With r²SCAN, we obtain for the impurity-diffusion jump of one nickel atom into a neighboring ruthenium vacancy in Ru (ruthenium) in #194 (d = 2.7 Å, Δ(x, y, z) = (1, 1, 0) in fractional coordinates) (remark: not checked against measurements) a migration barrier of 1.51 eV.